amorphous SiO2 with 4.1 OH per 100 Å² of surface, reaction O-H* + MoO2Cl2 → O-MoO2Cl* + HCl at a full inhibitor layer of dichlorodimethylsilane (bound by SiMe2Cl2 + H* → SiC2H6Cl* + HCl; 2.8 per nm²), 1.45 nm² supercell by rev-vdW-DF2//r2SCAN+rVV10 (remark: not checked against measurements; one patch of a glass that a learned potential made; the slab has a lower form) → apparent barrier (transition state vs. separated reactants) 0.57 eV, reaction barrier from the adsorbed state 0.94 eV, energy of the adsorbed products relative to the separated reactants 0.38 eV, E(separated products) − E(separated reactants) 0.39 eV